Calculated properties

SmFe3(BO3)4 in R32 | r2SCAN+U and HSE06 | strongest infrared line wavenumber: 1211 cm⁻¹ | intensity of the strongest infrared line: 7806 km/mol | sum of infrared (IR) band intensities: 22334 km/mol | highest infrared-active longitudinal optical mode frequency: 1427 cm⁻¹
La3CrWO6S3 in P63/m | r2SCAN and HSE06 | strongest infrared line wavenumber: 327 cm⁻¹ | intensity of the strongest infrared line: 2392 km/mol | sum of infrared (IR) band intensities: 12484 km/mol | highest infrared-active longitudinal optical mode frequency: 642 cm⁻¹
GdInO3 in P63cm | DFT-PBEsol | strongest infrared line wavenumber: 268 cm⁻¹ | intensity of the strongest infrared line: 1717 km/mol | sum of infrared (IR) band intensities: 3539 km/mol | highest infrared-active longitudinal optical mode frequency: 614 cm⁻¹
tetragonal BaIn$_2$Te$_4$ in P4/nbm | r2SCAN+rVV10 and r2SCAN | strongest infrared line wavenumber: 148 cm⁻¹ | intensity of the strongest infrared line: 431 km/mol | sum of infrared (IR) band intensities: 991 km/mol | highest infrared-active longitudinal optical mode frequency: 195 cm⁻¹
C13H9MnNO5 in Imma | r2SCAN+rVV10 and HSE06 | strongest infrared line wavenumber: 1576 cm⁻¹ | intensity of the strongest infrared line: 2157 km/mol | sum of infrared (IR) band intensities: 6987 km/mol | highest infrared-active longitudinal optical mode frequency: 3267 cm⁻¹
Ba3Fe2TiO9 in P63mc | r2SCAN+U and HSE06 | strongest infrared line wavenumber: 209 cm⁻¹ | intensity of the strongest infrared line: 4459 km/mol | sum of infrared (IR) band intensities: 18607 km/mol | highest infrared-active longitudinal optical mode frequency: 775 cm⁻¹
tetragonal CsAl(NH$_2$)$_4$ in P4/n | r2SCAN+rVV10 and r2SCAN | strongest infrared line wavenumber: 3554 cm⁻¹ | intensity of the strongest infrared line: 545 km/mol | sum of infrared (IR) band intensities: 4070 km/mol | highest infrared-active longitudinal optical mode frequency: 3559 cm⁻¹
orthorhombic lithium hexafluoroaluminate | DFT-r2SCAN | strongest infrared line wavenumber: 574 cm⁻¹ | intensity of the strongest infrared line: 342 km/mol | sum of infrared (IR) band intensities: 3211 km/mol | highest infrared-active longitudinal optical mode frequency: 737 cm⁻¹